DFT results

crystal & case & theory & remark & energy change on co-adsorbing the two unreacted molecules (negative means bound) [eV] \\
\hline
α-quartz SiO2(0001) with 9.7 geminal silanols per nm² & etch step (*O)SiF3 + HCl(g) + NH3(g) → *OH + NH3(g) + SiClF3(g) (HCl breaking the last Si-O back bond, with NH3 as the proton's relay; once the site has reacted with 1 HF), 1.44 nm² cell & HSE06-D3(BJ)//r²SCAN+rVV10 with a ωB97M-V cluster correction & not checked against measurements; a proton is already shared or passed in the adsorbed state & -1.31 \\